[PBE0-D3(BJ)] the gas-phase reaction RuO2 → RuO + O: Ru-L bond length in the reactant (L = leaving ligand, bound through O) = 1.661 Å, total Wiberg-Mayer bond index to the leaving ligand = 1.64, inverse compliance constant of the breaking bond = 803 N/m, net Bader charge on the leaving group in the reactant = -0.78 e, ΔE_elec for dissociation into unrelaxed fragments = 494 kJ mol⁻¹
[PBE0-D3(BJ)] gas-phase reaction Ru(tfac)2 → Ru(tfac) + tfac, tfac: trifluoroacetylacetonato: Ru-L bond length in the reactant (L = leaving ligand, bound through O) = 1.997 Å, total Wiberg-Mayer bond index to the leaving ligand = 0.90, net Bader charge on the leaving group in the reactant = -0.65 e, ΔE_elec for dissociation into unrelaxed fragments = 521 kJ mol⁻¹